Calculated properties

Task: estimate the PBE result for K2NiF4-type MnO4Sr2.
Answer: maximum spin magnetic moment on a single atom 2.582 μ_B
When it is measured, the ordered moment is 2.42 μB (K2NiF4 type, for Mn, along c, neutron diffraction).